Computed values

| Crystal | Case | Method | Remark | ¹¹⁵In quadrupolar coupling constant C_Q [MHz] |
|---|---|---|---|---|
| non-crystalline InGaZnO4 formed by cooling at 3 kelvin per picosecond | In atom (bonded to 6 O; to 5 O without the defect; 3.10 Å from the defect) at an O vacancy holding one H (charge +1; as H on metal; the missing O was bonded to 3 In and 1 Zn; nearest metals Zn at 2.0 Å, In at 2.0 Å, In at 2.7 Å, In at 3.1 Å and Ga at 3.3 Å) | LAK on r2SCAN geometries | such values missed their lab check, which had only other elements; a learned potential made the glass | 257 |